DFT results

DFT (PBEsol) gives a (100) film of CaPd2InGa (about 9 Å thick (on the ordered crystal's own axes)) a lattice constant a of 4.342 Å, a lattice constant b of 10.60 Å, a mean distance to the nearest neighbour of 2.606 Å and a height between the outermost atoms of 6.867 Å.

DFT (r2SCAN) gives HfZr3Ta2N6 in Cm a lattice constant a of 12.24 Å, a lattice constant b of 3.095 Å and a lattice constant c of 7.698 Å.